crystal & space group & system & theory & remark & p-projected spin magnetization within the atom's PAW sphere [electrons] \\
\hline
theta-Al$_2$O$_3$ & - & N–Hf complex ($\mathrm{N_{O}}$–$\mathrm{Hf_{Al}}$), charge -1, spin 1/2, on the Al site with 6 O at a mean 1.93 Å and the O site with 4 Al at a mean 1.93 Å, about Cs symmetry, nucleus: O with 3 Al at 1.78 to 1.83 Å, 3.2 Å from the atom with the most spin & HSE & - & 0.042 \\
baddeleyite-type HfO$_2$ & - & Y–Ta complex ($\mathrm{Y_{Hf}}$–$\mathrm{Ta_{Hf}}$), charge +1, spin 1/2, about C1 symmetry, nucleus: O with 2 Hf at 2.14 to 2.15 Å and 1 Y at 2.37 Å, with the most spin & HSE & - & 0.637 \\
cubic Y2O3 & Ia-3 & Ca on Y's site next to N on O's site, charge +1, spin 1/2, on the Y site with 6 O at a mean 2.28 Å, about C1 symmetry, nucleus: O with 1 N at 1.39 Å, 1 Ca at 2.32 Å and 2 Y at 2.44 to 2.52 Å, 1.39 Å from the atom with the most spin & HSE & - & 0.163 \\
wurtzite AlN & P63mc & Ge on Al's site next to a vacancy of Al, charge -1, spin 1/2, about Cs symmetry, nucleus: N with 4 Al at 1.88 to 1.93 Å, 2.86 Å from the atom with the most spin, mean of 2 alike & HSE & - & 0.027 \\
monoclinic Ga$_2$O$_3$ & - & Fe–Al complex ($\mathrm{Fe_{Ga}}$–$\mathrm{Al_{Ga}}$), charge +1, spin 2, on the Ga site with 6 O at a mean 2.00 Å and the Ga site with 6 O at a mean 2.00 Å, about C1 symmetry, nucleus: O with 1 Fe at 1.89 Å and 3 Ga at 1.91 to 2.18 Å, 1.89 Å from the atom with the most spin & HSE & the ground state is unsure & -0.050 \\
monoclinic O$_2$Zr & - & Si–F complex ($\mathrm{Si_{Zr}}$–$\mathrm{F_{O}}$), charge 0, spin 1/2, on the O site with 4 Zr at a mean 2.21 Å, about C1 symmetry, nucleus: O with 1 Si at 1.66 Å and 2 Zr at 2.13 to 2.22 Å, 1.66 Å from the atom with the most spin & HSE & this charge is never the stable one & 0.036 \\
wurtzite GaN & - & Au in an interstitial position, charge 0, spin 1/2, about C1 symmetry, nucleus: N with 4 Ga at 1.91 to 1.97 Å, 1.91 Å from the atom with the most spin & HSE & - & 0.056 \\
cubic BN & - & H–Mg complex ($\mathrm{H_{i}}$–$\mathrm{Mg_{B}}$), charge -1, spin 1/2, about C3v symmetry, nucleus: N with 4 B at 1.54 to 1.61 Å, 1.83 Å from the atom with the most spin, mean of 3 alike & HSE & this charge is never the stable one & 0.034 \\